* SnGe2 [I-4m2], (100) surface, H-passivated thin film, t = 4.2 Å: hybrid DFT (HSE06) theoretical direct band gap 1.742 eV
* ScHCl [R-3m], Lu-for-Sc substitution, substituted fraction x = 1/8: PET-OMAD-S (machine-learned potential) (remark: doubtful: it includes the strain energy of another functional's geometry) substitutional energy 0.44 eV